First-principles data

Crystal & Space group & Functional & Computed direct band gap [eV] & Computed band gap including spin-orbit coupling [eV] \\
\hline
C12H4Cl8CrN2 & C2/c & HSE06 & 2.16 & 2.12 \\